DFT results

Q: What does LDA give for substitutional vanadium on the Al site in zinc-blende AlP (substitution level 1/27) (remark: doubtful: it includes the strain energy of another functional's geometry)?
A: The energy of substitution is 1.97 eV.

Task: estimate the SevenNet-l3i5 (machine-learned potential) result for NiCo3Ru in Cmcm.
Answer: formation energy per atom 0.06 eV/atom

Task: estimate the rVV10 result for a neutral I monovacancy (site 1 of 2) in AgI in P6<sub>3</sub>mc (supercell of 32 atoms, under iodine-rich conditions).
Answer: energy of formation 2.83 eV

Q: What does r2SCAN give for the (11-20) surface of GePtZr in P6<sub>3</sub>mc (6.4 Å thick layer)?
A: The WF is 4.37 eV.

Task: estimate the PBEsol result for a neutral S vacancy (site 4 of 4) in Pb7S4Se3 in P1 (28-atom cell).
Answer: maximum change in position of a host atom 0.474 Å

Q: What does HSE06 give for a neutral Cu interstitial in Sr3Rh2Cu in R-3c (24-atom cell, from the pure elements) (remark: doubtful: it includes the strain energy of another functional's geometry)?
A: The energy of formation is 0.44 eV.

Q: What does r²SCAN+D3(BJ) give for the (100) surface of N<sub>2</sub>TiZr<sub>2</sub> in C2/m (9.2 Å thick layer)?
A: The N(E) within ~0.2 eV of E<sub>F</sub> is 0.801 states/eV per atom.

Task: estimate the MACE-MPA-0 (machine-learned potential) result for neutral antisite As on the Co sublattice in AsCo<sub>2</sub>Sc<sub>5</sub> in Fmmm (32-atom supercell, elemental reference states).
Answer: energy of formation -1.81 eV

Task: estimate the mBEEF result for a neutral Al monovacancy in a sheet of AlGeTe<sub>3</sub> (40-atom supercell, elemental reference states) (remark: doubtful: it includes the strain energy of another functional's geometry).
Answer: energy of formation 3.56 eV

Q: What does PET-OMat-S (machine-learned potential) give for Fe2InGa3Se8 in C2?
A: The cell volume per atom is 25.7 A^3/atom.

Q: What does vdW-DF2 give for a neutral Au monovacancy (4-fold site) in Au<sub>3</sub>CuGa<sub>4</sub>Sr<sub>2</sub> in C222 (30-atom supercell)?
A: The N(E) within ~0.4 eV of E<sub>F</sub> is 0.467 states/eV per atom.

Task: estimate the HSE06 result for the (100) surface of AgGaSc in Immm (8.9 Å thick layer).
Answer: N(E) within ~0.2 eV of E<sub>F</sub> 0.566 states/eV per atom

Task: estimate the mBEEF result for the (010) surface of K2CdSbH in P21/m (7.2 Å film) (remark: doubtful: it includes the strain energy of another functional's geometry).
Answer: surface energy σ 0.32 J/m2

Q: What does vdW-DF2 give for a nanosheet of PtSSe<sub>3</sub>Sn in Cm (2-layer)?
A: The cleavage energy is 0.27 J/m2.

Task: estimate the PBEsol+D3(BJ) result for substitutional Bi on the Sn site in S<sub>2</sub>Sn in I-42d (substitution level 1/10).
Answer: total spin moment per cell 1 μB and maximum site-projected spin moment 0.116 μB

Task: estimate the r²SCAN+rVV10 result for a neutral Cl vacancy (site 3 of 8) in W6PCl17 in Imm2 (24-atom cell).
Answer: total spin moment per cell 1 μB and maximum site-projected spin moment 0.259 μB

Q: What does HSEsol give for a sheet of TlNbOBr4 in C2 (2 layers)?
A: The electron affinity χ is 5.31 eV.

Task: estimate the SOGGA result for substitutional Pb on the In site in InTi<sub>2</sub> in I4/mmm (substitution level 1/9).
Answer: N(E) within ~0.4 eV of E<sub>F</sub> 1.012 states/eV per atom

Q: What does SCAN give for a neutral O monovacancy (site 1 of 4) in LaNbO<sub>4</sub> in P2<sub>1</sub> (24-atom supercell, elemental reference states) (remark: doubtful: it includes the strain energy of another functional's geometry)?
A: The energy of formation is 6.01 eV.

Task: estimate the HISS result for the (010) surface of AlCuSeTe in Cc (8.2 Å thick layer) (remark: doubtful: it includes the strain energy of another functional's geometry).
Answer: surface energy σ 0.44 J/m2

Task: estimate the r²SCAN+SOC result for substitutional Sc on the Ti site (next to 3 In, 8 Pd and 3 Ti) in InPd<sub>3</sub>Ti<sub>2</sub> in P-3m1 (substitution level 1/12).
Answer: energy of substitution -0.94 eV

Task: estimate the PBEsol+D3 result for substitutional Ge on the As site in As<sub>2</sub>BaCa in P-6m2 (substitution level 1/16) (remark: doubtful: the moment doesn't fit the electron count, so bands are partly filled on this k-mesh).
Answer: total spin moment per cell 0.889 μB and maximum site-projected spin moment 0.335 μB

Task: estimate the HSE06 result for Cu substituting for Si in Ta2Si in I4/mcm (1 in 8).
Answer: energy of substitution 1.57 eV

Q: What does r2SCAN give for AlCu<sub>2</sub>Ti<sub>3</sub> in P4/mmm?
A: The N(E) within ~0.4 eV of E<sub>F</sub> is 0.998 states/eV per atom.

Task: estimate the r²SCAN+rVV10 result for BeCd<sub>3</sub>S<sub>4</sub> in I-42m.
Answer: formation energy per atom -0.93 eV/atom

Task: estimate the BLYP result for substitutional Mg on the In site (site 1 of 8) in AsIn<sub>2</sub>P in Cm (substitution level 1/16) (remark: doubtful: it includes the strain energy of another functional's geometry).
Answer: energy of substitution -0.28 eV

Q: What does PBEsol give for neutral antisite Sb on the Ga sublattice (site 4 of 7) in Ga<sub>7</sub>P<sub>6</sub>Sb in R3m (42-atom supercell, elemental reference states)?
A: The energy of formation is 2.75 eV.

Task: estimate the PBEsol result for Ga2Al2P3As in C2.
Answer: a 12.31 Å, lattice parameter b 5.507 Å and unit-cell edge length c 5.507 Å

Task: estimate the PET-MAD-S 1.6 (machine-learned potential) result for C<sub>2</sub>Ge<sub>3</sub>PbSi<sub>14</sub> in Pm.
Answer: cell volume per atom 19.5 A^3/atom

Task: estimate the r2SCAN result for the (110) surface of CuRh<sub>3</sub>Sc<sub>4</sub> in P4/mmm (9.0 Å thick layer).
Answer: surface energy σ 1.62 J/m2

Task: estimate the LDA result for substitutional Re on the Mg site in beta-NaFeO2-type MgN<sub>2</sub>Si (with 12.5% rhenium).
Answer: total spin moment per cell 1 μB

Q: What does r2SCAN give for the (001) surface of Cu<sub>4</sub>La<sub>3</sub>Ru<sub>2</sub> in C2/m (8.0 Å thick layer)?
A: The surface energy σ is 1.03 J/m2.